Simulation summary

Q: What does r²SCAN give for CH6N6O (P21/c)?
A: The r2SCAN gap without the coupling is 4.27 eV.

Q: What does r²SCAN+rVV10 give for Zr3Se2 (I4/mmm)?
A: The reflectance (450 nm) is 33 %, the reflectance (550 nm) is 40 %, the reflectance (633 nm) is 42 % and the reflectance (650 nm) is 43 %.

Q: What does r²SCAN give for Fr3Rb2AtO6 (C2/m)?
A: The formation energy is -1.16 eV/atom.

Task: estimate the r²SCAN+U result for RbMgPuBr6 (P-31c).
Answer: electrons per atom (filled shells, Rb 4p) 6.0, band centre from the valence band top (filled shells, Rb 4p) -9.99 eV, electrons per atom (filled shells, Pu 6d) 1.8, electrons per atom (filled shells, Pu 5f) 5.2, band centre from the valence band top (filled shells, Pu 5f) -0.58 eV and electrons per atom (filled shells, Br 4p) 5.5

Task: estimate the r²SCAN+U result for Ac2ScMoO6 (P21/c).
Answer: formation energy -3.43 eV/atom

Task: estimate the r²SCAN result for NiIr3 (I4/mmm).
Answer: interband ε2 (0.5 eV) 117, interband ε2 (0.75 eV) 92, interband ε2 (1 eV) 75, interband ε2 (1.25 eV) 74, interband ε2 (1.5 eV) 60 and interband ε2 (2 eV) 41

Task: estimate the HSE06 result for C13H15F3N2OS (P21).
Answer: computed band gap 4.95 eV

Task: estimate the r²SCAN result for Mg6Co2In (Immm).
Answer: magnetic moment 0.28 μB/atom

Task: estimate the r²SCAN+rVV10 result for NaTc12Br25 (P-1).
Answer: electrons per atom (filled shells, Tc 4d) 5.8, band centre from the valence band top (filled shells, Tc 4d) -2.99 eV, electrons per atom (filled shells, Br 4p) 5.3 and band centre from the valence band top (filled shells, Br 4p) -2.67 eV

Q: What does r²SCAN give for Y6GeC2Se3 (C2/m)?
A: The nearest neighbours (Y–C) is 2.51 Å, the nearest neighbours (Y–Ge) is 2.79 Å and the nearest neighbours (Y–Se) is 2.83 Å.

Task: estimate the r²SCAN+U result for CeCrF5 (C2/c).
Answer: effective density of valence states at 300 K 1.1e+21 per cm³ and distance to the next valence band of its spin 0.00 eV

Task: estimate the r²SCAN result for MoNi6Sb (Pmm2).
Answer: quadrupole coupling size (Sb) 17.8 MHz and highest NQR line (Sb) 5.27 MHz

Task: estimate the r²SCAN result for Rb2RuO2F4 (C2/m).
Answer: mean Bader basin volume (Rb) 24.0 Å³, mean Bader basin volume (Ru) 9.4 Å³, mean Bader basin volume (O) 15.3 Å³ and mean Bader basin volume (F) 14.5 Å³

Q: What does r²SCAN shifted to the HSE06 gap give for Y2HfO5 (Pnma)?
A: The onset of direct absorption at 1 per μm is 5.50 eV, the computed onset above band gap is 0.21 eV, the onset of direct absorption at 10 per μm is 6.08 eV, the direct absorption at 589 nm is 0.00 per μm and the efficiency of an ideal solar cell 0.5 μm thick by direct absorption is 0.0 %.

Task: estimate the r²SCAN result for Ti2TaNi9 (P4/mmm).
Answer: quadrupole coupling size (Ta) 234 MHz and highest NQR line (Ta) 50.2 MHz

Q: What does r²SCAN give for Sr2Zn3 (Cmcm)?
A: The mean Bader basin volume (Sr) is 22.9 Å³ and the mean Bader basin volume (Zn) is 30.9 Å³.

Q: What does r²SCAN give for CuZnGa3 (C2/m)?
A: The quadrupole coupling size (Zn) is 12.4 MHz and the highest NQR line (Zn) is 3.41 MHz.

Q: What does r²SCAN give for MgPd8Pt2 (C2/m)?
A: The states at the Fermi level is 1.32 per eV per atom.

Q: What does r²SCAN+SOC give for Pb2MnI6 (P-31m)?
A: The magnetic anisotropy constant is -0.031 MJ/m³ and the magnetic anisotropy energy is -0.069 meV per magnetic atom.

Q: What does r²SCAN give for CoNi2Ir (P2/m)?
A: The bulk modulus is 245 GPa.

Task: estimate the r²SCAN result for ZrRuIr2 (P4/mmm).
Answer: formation energy -0.60 eV/atom

Q: What does r²SCAN+SOC give for AuScS2 (R-3m)?
A: The valence spin splitting is 0.00 meV, the valence spin splitting coefficient α is 0.00 eV Å, the conduction spin splitting is 0.00 meV and the conduction spin splitting coefficient α is 0.00 eV Å.

Task: estimate the r²SCAN result for CuV(PO4)2 (P21/m).
Answer: volume 11.2 Å³/atom

Q: What does r²SCAN give for Ca2ZnGa (P4/mmm)?
A: The plasma frequency is 4.67 eV, the rms Fermi velocity is 6.61 ×10⁵ m/s, the resistivity times mean free path is 16.2 ×10⁻¹⁶ Ω m², the lowest plasma frequency is 3.93 eV, the highest plasma frequency is 5.88 eV and the resistivity times mean free path along best axis is 11.5 ×10⁻¹⁶ Ω m².